wurtzite ZnO (space group P63mc), Cu on Zn's site next to Mg on Zn's site, charge +1, spin 1, about C1 symmetry, nucleus: Zn with 4 O at 1.95 to 2.04 Å, 3.31 Å from the atom with the most spin / HSE06 (remark: the isotropic part lacks core polarization) / ⁶⁷Zn A-tensor principal value closest to zero: -3.14 MHz / ⁶⁷Zn HFC tensor eigenvalue of intermediate magnitude: -3.65 MHz / largest-magnitude principal value of the ⁶⁷Zn hyperfine tensor: -4.57 MHz